DFT results

When N substituting for O (site 2 of 2) in ZnCr2SnO6 [R3] (1 in 24) is calculated with N12, the calculated maximum gap around the Fermi energy is 0.599 eV and the calculated electronic gap between occupied and empty levels is 0.160 eV. We ran r²SCAN on the (010) surface of NiCu2Al2 [Cm] (3.5 Å film) and found that its E_vac − EF is 4.27 eV. When orthorhombic EuI2 [Pbca, no. 61] is calculated with HSE06, the magnetization M is 2.33 μB/atom. We ran PBEsol on Ti substituting for Zr in Zr2Rh2Ag [P4/mbm] (1 in 12) and found that its substitution energy E_sub is 0.31 eV.